Calculated properties

* PbGe(AsO4)2 (C2/m): AFQMC on cohesion (with the RPA's size correction) cohesive energy by AFQMC 4.47 eV per atom, share of the cohesive energy that comes from correlation 51 %